Computed values

r2SCAN+rVV10 gives Zr2PtSb4 (I4/mmm) a ΔEf of -0.44 eV/atom. r2SCAN+U predicts that Ti₃SiO₆ (C2) has a ΔEf of -3.02 eV/atom. r²SCAN predicts that YCu5O4 (P-3m1) has a ΔEf of -1.02 eV/atom. r²SCAN predicts that YInW₂N₆ (P31m) has a ΔEf of -0.43 eV/atom. r²SCAN predicts that CuThNTe (P4/nmm) has a ΔEf of -1.31 eV/atom. r2SCAN+rVV10 predicts that ZrSn2Se6 (C2/m) has a ΔEf of -0.78 eV/atom. r²SCAN gives LaGa₃O₃ (P3̄) a ΔEf of -1.88 eV/atom. r²SCAN predicts that BaLaTaO5 (Pnma) (no spin) has a ΔEf of -3.42 eV/atom. r2SCAN+rVV10 gives Li24Zr6O19(O2)5 (Cm) a ΔEf of -2.43 eV/atom. r2SCAN+rVV10 predicts that Rb₂AuBi (Cmcm) has a ΔEf of -0.48 eV/atom. r2SCAN+rVV10 predicts that AsTeO4Br (P21/m) has a ΔEf of -0.98 eV/atom. r²SCAN predicts that Ba2MnAlN3 (P-1) has a ΔEf of -0.84 eV/atom.